Pt₂CoSc₃ in P4/mmm, no. 123 was studied in BLYP, where its formation energy equals -1.04 eV per atom.
Within HSE06 hybrid DFT, AlIn₂ScN₄ in R-3m, no. 166 (at 2 GPa) is found to have a computed band gap of 2.97 eV.